Computed values

K2PdClF3 in P1; HSE06; computed band gap 3.78 eV